Simulation summary

Within hybrid DFT (HSE06), MgB4N4 in P-3m1 is found to have a calculated band gap of 3.36 eV. Within hybrid DFT (HSE06), the calcium palladium rhodium fluoride Ca₂PdRhF₈ in No. 12 is found to have a calculated band gap of 2.55 eV. the thallium chromium telluride TlCrTe₂ in No. 227 was studied in hybrid DFT (HSE06), where its calculated band gap equals 0.00 eV. Within DFT (r2SCAN), ordered Na₀.₅Li₀.₅TiHF₆ in No. 1 is found to have a calculated band gap of 4.99 eV.